Calculated properties

With DFT-PBEsol, we obtain for tetragonal CsCo2P2 in I4/mmm a formation energy of -0.65 eV atom⁻¹. Calculations on monoclinic Sr4AsSe2I in P2/m with DFT-HSE06 yield a formation energy of -1.89 eV atom⁻¹. With PET-OMat-S (machine-learned potential), we obtain for trigonal NbMoSi2 in P3m1 a formation energy of -0.31 eV atom⁻¹. With DFT-HSE06, we obtain for trigonal AgAl5 in P-3m1 (remark: doubtful: it includes the strain energy of another functional's geometry) a formation energy of -0.01 eV atom⁻¹. With DFT-PBEsol, we obtain for tetragonal BeZn3O4 in I-42m a formation energy of -1.77 eV atom⁻¹. Calculations on cubic Pb2MnTeO6 in Fm-3m with DFT-PBEsol (remark: not the ground state) yield a formation energy of -1.19 eV atom⁻¹. Calculations on monoclinic Ba2Ga2O5 in C2/m with r2SCAN+D3(BJ)-ATM yield a formation energy of -2.49 eV atom⁻¹. Calculations on monoclinic LiTaNb2O8 in Cm with optB86b-vdW (remark: doubtful: it includes the strain energy of another functional's geometry) yield a formation energy of -2.71 eV atom⁻¹. With rVV10, we obtain for hexagonal NdHI2 in P6_3/mmc a formation energy of -1.49 eV atom⁻¹. With DFT-PBEsol, we obtain for trigonal In2Ga4PBi5 in P3m1 a formation energy of 0.05 eV atom⁻¹. With DFT-PBEsol, we obtain for LaAg4Si2 in I4/mmm a formation energy of -0.06 eV atom⁻¹. With MACE-MPA-0 (machine-learned potential), we obtain for tetragonal Ti2CoIr2CuGa2 in P-4m2 a formation energy of -0.58 eV atom⁻¹.